Simulation summary

At the TPSS level, Pt4Ag2Se5S (space group Cm) (remark: doubtful: it includes the strain energy of another functional's geometry) shows a ΔEf of -0.23 eV per atom.
According to r²SCAN, Co6Pd (space group P-3m1, No. 164) (remark: doubtful: it includes the strain energy of another functional's geometry) has a ΔEf of 0.05 eV per atom.
According to GGA-PBEsol, Fr2GeP2 (space group Ibam, No. 72) has a ΔEf of -0.36 eV per atom.
According to GGA-PBEsol, Sb4Te4Se3S (space group P1) has a ΔEf of -0.12 eV per atom.